DFT results

Task: estimate the optB86b-vdW result for AcKPb2Se4 (I4/mmm).
Answer: average volume per atom 31 A^3/atom

Task: estimate the HSE result for AlGaLa6Zn4 (I4/mmm).
Answer: average volume per atom 27 A^3/atom